crystal & space group & functional & metalens zone efficiency at 365 nm [%] \\
\hline
Ba2ZnO3 & C2/c & Meep, on r2SCAN with the gap of HSE06 & 59.4 \\
CaLa4Si3O13 & No. 173 & Meep, on r2SCAN with the gap of HSE06 & 42.3 \\